Calculated properties

Compound	Symmetry	Case	Method	Surface energy [J/m2]
Ta2C	P-31m	(10-11) surface, 10.1 Å film	PET-MAD-S 1.6 (machine-learned potential)	3.4